When monoclinic Sr8AsN4 (C2/m, No. 12) is calculated with r²SCAN+rVV10, the G is 15.9 GPa, the elastic modulus is 41.5 GPa, the Poisson ratio (ν) is 0.30, the crystallographic density Dx is 3.73 g cm⁻³, the bulk modulus under hydrostatic loading is 34.1 GPa and the universal anisotropy factor AU is 1.7.
We ran r²SCAN + SOC on tetragonal MoGa2O6 (P4_2/mnm, No. 136) and found that its r2SCAN-calculated gap including spin-orbit effects is 1.01 eV.
We ran r²SCAN on orthorhombic FeGeOSe (P2_12_12_1, No. 19) and found that its magnetic moment is 0.00 μ_B/atom.
We ran r²SCAN+U on monoclinic LiCr2P3O12 (Cc, No. 9) and found that its magnetic moment is 0.22 μ_B/atom.
When B2 MgAg (Pm-3m) is calculated with r²SCAN, the Ag 4d orbital occupancy per atom is 9.9 and the centroid of the occupied Ag 4d PDOS (EF = 0) is -5.37 eV.
We ran r²SCAN on rhombohedral ReNb4 (R-3m, No. 166) and found that its enthalpy of formation is -0.20 eV atom⁻¹.
We ran r²SCAN+U+rVV10 on monoclinic Mn5NiO12 (C2/m, No. 12) and found that its fully spin-polarised energy range at the top of the valence band is 0.20 eV and its conduction band edge splitting ΔEc between spin channels is 0.32 eV.
We ran r²SCAN on RhV4S8 (P-1) and found that its DOS at EF is 0.15 per eV per atom.
When monoclinic CeBaCl6 (C2/m, No. 12) is calculated with HSE, the theoretical direct gap Eg^dir is 3.00 eV and the theoretical electronic band gap Eg with SOC included is 2.90 eV.
We ran r²SCAN on cubic CdLi2Sb (Fm-3m, No. 225) and found that its elastic modulus c11 is 39.7 GPa, its elastic modulus c12 is 38.4 GPa and its elastic modulus c44 is 29.1 GPa.
We ran r²SCAN on SrGa2(SeO3)4 (P-1) and found that its O 2p orbital occupancy per atom is 4.9 and its barycentre of the filled part of the O 2p band referenced to the valence band edge Ev is -2.63 eV.
We ran r²SCAN on tetragonal Pd2TiMgSb2 (I-42d, No. 122) and found that its in-plane (ab) hole effective mass is 0.89 m₀ and its hole eff. mass (c direction) is 0.79 m₀.
When tetragonal PdMg2Si2 (P4/mbm, No. 127) is calculated with r²SCAN, the Pd 4d orbital occupancy per atom is 9.3, the centroid of the occupied Pd 4d PDOS (EF = 0) is -4.42 eV, the Si 3p orbital occupancy per atom is 3.6 and the centroid of the occupied Si 3p PDOS (EF = 0) is -3.88 eV.
When hexagonal NiLa2 (P-62m, No. 189) is calculated with r²SCAN, the average Bader charge of La is 0.85 e and the average Bader charge of Ni is -1.70 e.
We ran r²SCAN+rVV10 on C14H8N2O2 (P21/c) and found that its elastic modulus c46 is 3.2 GPa.
When Au5Zn (P4/mmm) is calculated with r²SCAN, the mean atomic volume is 16.9 Å3/atom.